{"compound": "scheelite-type potassium tetraoxotechnetate(VII)", "system": "(001) facet, 9.4 Å film", "method": "DFT (PBEsol)", "ionization energy [eV]": 7.67}
{"compound": "KVN₂", "space_group": "I4₁/amd", "method": "DFT (r2SCAN)", "cell volume per atom [Å^3/atom]": 17.3}
{"compound": "VW₅Mo₆", "space_group": "Immm", "system": "(001) facet, 19.9 Å film", "method": "DFT (PBEsol)", "specific surface energy [J/m2]": 3.33}
{"compound": "Fe₃Pt₂Ni₅", "space_group": "P4/mmm", "method": "DFT (PBEsol)", "DOS near EF (about ±0.4 eV) [states/eV per atom]": 1.138, "spin polarisation of the electronic states near the Fermi level [%]": -37.64, "max. atomic spin moment ms [μ_B]": 2.741}
{"compound": "Nb₃MnSe₆", "space_group": "P6₃22", "system": "substitutional antimony on the niobium site (SbNb) (site 2 of 2), 1 in 12", "method": "hybrid DFT (HSE06)", "DOS near EF (about ±0.4 eV) [states/eV per atom]": 0.295, "total spin magnetic moment of the cell [μ_B]": 17.61, "max. atomic spin moment ms [μ_B]": 4.369}
{"compound": "CdZn₅S₅Se", "space_group": "Cm", "system": "neutral sulfur vacancy (VS) (site 1 of 5), 36-atom cell, from the pure elements", "method": "optB88-vdW", "remark": "doubtful: it includes the strain energy of another functional's geometry", "formation energy E_f [eV]": 2.79}
{"compound": "Y₆PdIn₂", "space_group": "P6̄2m", "method": "DFT (LDA)", "DOS near EF (about ±0.4 eV) [states/eV per atom]": 1.431}
{"compound": "ordered Zr₀.₅Ti₀.₅O₂", "space_group": "I4₁md", "system": "(110) facet, 4.7 Å film", "method": "HSEsol", "remark": "doubtful: it includes the strain energy of another functional's geometry", "specific surface energy [J/m2]": 1.01}